Calculated properties

TiAuGa [Cmcm] by r2SCAN => magnetization M 0.00 μB/atom
K4Ce3PuSe8 [R-3m] by r2SCAN+rVV10 => mean Bader effective charge QB of K 0.80 e, mean Bader effective charge QB of Ce 1.81 e, mean Bader effective charge QB of Pu 1.76 e, mean Bader effective charge QB of Se -1.30 e
Y2RuAuAl4 [Amm2] by r2SCAN => bulk modulus K 94 GPa
NbS4 [C2/c] by r2SCAN+rVV10 => Nb-site Vzz -3.69 ×10²¹ V/m², η of the EFG at Nb 0.43, modulus of the niobium nuclear quadrupole coupling e²Qq/h 28.6 MHz, highest Nb NQR frequency 4.69 MHz